When diffusion of the pair of substitutional Ta and a vacancy on Si sites along the (211) twin boundary in C11b MoSi2 is calculated with RPBE (remark: not checked against measurements; may be too low, as the bulk's cell is small), the segregation energy from the same defect in bulk MoSi2 (negative if bound) is -2.67 eV.